Calculated properties

Crystal & Space group & Case & Method & Result \\
\hline
Tc₂BaB₂ & I4/mmm, no. 139 & - & DFT-PBEsol & shear modulus μ 35 GPa; E-modulus 94 GPa \\
SnGaInZnP₄ & I4̄, no. 82 & - & HSE06+D3 & calculated band gap E_g 2.0 eV \\
1T-LiTiS2 & P-3m1 & - & Meep, on r2SCAN & wire-grid polarisation extinction ratio for 248 nm light 46.7 dB; pass-axis transmittance of the wire grid at 248 nm 41 % \\
W₂TiO & P4/nmm, no. 129 & - & r2SCAN+rVV10 & mass per unit volume 13.94 g/cm^3; cohesive energy per atom 7.42 eV atom⁻¹; DOS at the Fermi level 0.243 per eV per atom \\
(121) NbSc₂C₃ surface & Immm, no. 71 & - & DFT (r2SCAN) & work function 3.0 eV \\
Zn2VO4 & Imma & - & r2SCAN+U & shear modulus μ 63 GPa; E-modulus 168 GPa \\
NbTi₃C₂N₂ & R3̄m, no. 166 & - & DFT (r2SCAN) & net magnetic moment μ 0.0 Bohr magnetons per atom \\
Sr3Ge2N2 & P21/m & (30-2) surface & r2SCAN+rVV10 & work function 3.0 eV \\